DFT results

| crystal | case | method | remark | result |
|---|---|---|---|---|
| OH-terminated a-WO₃ (4.1 OH/nm²) as a model for tungsten native oxide | MoOCl4 adsorbed, 1.46 nm² cell | r²SCAN+rVV10 | one patch of a glass that a learned potential made | minimum interatomic distance between Mo of the adsorbed molecule and O of the substrate surface 2.38 Å; minimum interatomic distance between Cl of the adsorbed molecule and H of the substrate surface 2.27 Å; net Bader charge of the adsorbed molecule 0.01 e |
| SiO₂(101) (α-cristobalite, 4.9 single SiOH/nm²) | MoCl5 adsorbed, 1.63 nm² cell | r²SCAN+rVV10 | includes a surface proton's move | minimum interatomic distance between Mo of the adsorbed molecule and O of the substrate surface 1.86 Å; minimum interatomic distance between Cl of the adsorbed molecule and H of the substrate surface 1.83 Å; maximum relative elongation of the molecule's Mo–Cl bonds on adsorption 13 %; net Bader charge of the adsorbed molecule -0.26 e |
| amorphous HfO₂ surface with an OH density of 6.7 nm⁻² | MoO2Cl2 adsorbed on a full inhibitor layer of (dimethylamino)trimethylsilane (bound by SiMe3(NMe2) + H* → SiC3H9* + C2H7N; 2.5 per nm²), less one molecule per cell,, 1.19 nm² cell | r²SCAN+rVV10 | one patch of a glass that a learned potential made | minimum interatomic distance between Mo of the adsorbed molecule and O of the substrate surface 2.08 Å; minimum interatomic distance between O of the adsorbed molecule and Hf of the substrate surface 2.37 Å; Δz of the precursor's Mo from the undisturbed layer's top heavy atom, positive above it -3.4 Å; net Bader charge of the adsorbed molecule -0.22 e |